LaCr4Al8 (C2/m, monoclinic), Si_{Al} defect (14-fold site), 1-in-16 replacement
functional: LDA
remark: doubtful: it includes the strain energy of another functional's geometry
substitution energy E_sub: -0.34 eV

chalcopyrite magnesium germanium phosphide, Au_{Ge} defect, 1-in-8 replacement
functional: HSE06
remark: doubtful: it includes the strain energy of another functional's geometry
substitution energy E_sub: 3.15 eV